Formula  Space group  Functional  Cell volume per atom [A^3/atom]
LiCrTe2  P-3m1, No. 164  r²SCAN  23.6